Simulation summary

Calculations on an antiparallel bilayer of PtS2 on GaS sliding from AbbA BaC to AbbA CbA stacking (sites lettered from the bottom, anions in capitals, strained to a common lattice) with r2SCAN+rVV10 (remark: not checked against measurements; the shear stress is rough) yield a peak interlayer shear stress (out of AbbA CbA stacking) of 371 MPa.
With r2SCAN+rVV10, we obtain for R-type 2L-MoS2 in a sliding-induced stacking transition from AbA BcB to AbA CaC (at +1% biaxial strain, sites lettered from the bottom, anions in capitals) (remark: not checked against measurements) an interlayer shear strength of 465 MPa, a monolayer 2D elastic constant C11 of 134.5 N/m and a monolayer 2D elastic constant C12 of 33.9 N/m.